DFT results

When orthorhombic ScNbO<sub>4</sub> [Pnc2] is calculated with r²SCAN+U, the average volume per atom is 11.7 A^3/atom.
We ran r²SCAN+rVV10 on MnAlSb2O6 [P-1] and found that its enthalpy of formation is -2.07 eV per atom.
When LiCuS [P63/mmc] is calculated with r²SCAN+rVV10, the enthalpy of formation is -0.79 eV per atom.
We ran r2SCAN on hexagonal Zr<sub>2</sub>Al<sub>3</sub>Si [P6<sub>3</sub>/mmc] and found that its D<sub>calc</sub> is 4.76 g/cm3, its energy of cohesion is 5.01 eV per atom and its DOS at E<sub>F</sub> is 0.423 per eV per atom.
When ThICl3 [I212121] is calculated with r²SCAN+rVV10, the average volume per atom is 32.4 A^3/atom.
When rhombohedral Pt<sub>7</sub>Al<sub>8</sub> [R-3] is calculated with a learned potential, which relaxed it where DFT didn't, the average atomic volume at the MLIP-relaxed geometry is 15.65 A^3/atom, the formation energy of the structure optimised solely with a machine-learnt potential is -0.908 eV per atom and the energy relative to competing phases after MLIP-only relaxation is 145 meV atom⁻¹.
When Cs3LiPt2Se4 [Immm] is calculated with HSE06, the computed band gap is 1.81 eV.
We ran r2SCAN on orthorhombic Sc<sub>2</sub>BeGeSi [Cmmm] and found that its net magnetic moment μ is 0.00 μB per atom.
We ran r²SCAN+rVV10 on monoclinic LaTh<sub>2</sub>PS<sub>4</sub> [P2<sub>1</sub>/c] and found that its enthalpy of formation is -2.25 eV per atom.
When scheelite-type PbWO<sub>4</sub> is calculated with r2SCAN, the electronic dielectric constant is 4.57, the frequency of the lowest Γ-point optical mode is 59 cm⁻¹ and the highest zone-centre vibrational frequency including the LO shift is 918 cm⁻¹. Measurements on it find an electronic permittivity of 4.3 (single crystal, in the basal plane, 293 K, infrared reflectivity oscillator fit).
When monoclinic La<sub>8</sub>Ni<sub>4</sub>Br<sub>7</sub> [C2/m] is calculated with r2SCAN, the D<sub>calc</sub> is 6.00 g/cm3, the energy relative to competing phases is 6 meV atom⁻¹, the energy of cohesion is 4.46 eV per atom and the DOS at E<sub>F</sub> is 0.25 per eV per atom.
We ran r2SCAN on tetragonal Ca<sub>2</sub>Be<sub>3</sub>O<sub>5</sub> [P-42<sub>1</sub>m] and found that its computed band gap is 4.31 eV.